{"compound": "orthorhombic CuSn4", "space_group": "Ccce", "system": "-1% uniaxial deformation along [010]", "method": "PET-MAD-S 1.6 (machine-learned potential)", "remark": "doubtful", "lowest optical phonon at the zone centre (negative if imaginary) [cm⁻¹]": 25.32}
{"compound": "tetragonal Sc2HfVO", "space_group": "P4/mmm", "method": "CHGNet 0.3.0 (machine-learned potential)", "remark": "not the ground state", "lowest optical phonon at the zone centre (negative if imaginary) [cm⁻¹]": 70.30}
{"compound": "monoclinic MoAs2 (molybdenum diarsenide)", "space_group": "C2/m", "system": "+4.5% strain along [001], no Poisson relaxation", "method": "r2SCAN", "lowest optical phonon at the zone centre (negative if imaginary) [cm⁻¹]": 127.5}
{"compound": "orthorhombic Al2PAsO8", "space_group": "Cmmm", "system": "+1.2% shear, axes [001] and [100]", "method": "PBEsol", "lowest optical phonon at the zone centre (negative if imaginary) [cm⁻¹]": 176.7}